Computed values

Task: estimate the DFT-LDA result for Li8HfO6 (R-3) (+3% uniaxial strain along [0001]).
Answer: theoretical energy gap 5.2 eV

Task: estimate the rVV10 result for Ti₃WSe₅Te₃ (P3m1) (under 0.5 GPa).
Answer: theoretical energy gap 0.0 eV

Task: estimate the HSE06 hybrid DFT result for ordered In₁.₅Al₀.₅O₃ (R3).
Answer: theoretical energy gap 3.4 eV

Q: What does HSE06@PBE give for AlGaIn₂O₆ (Cm) (+6.75% [100]/[010] shear strain)?
A: The theoretical energy gap is 3.0 eV.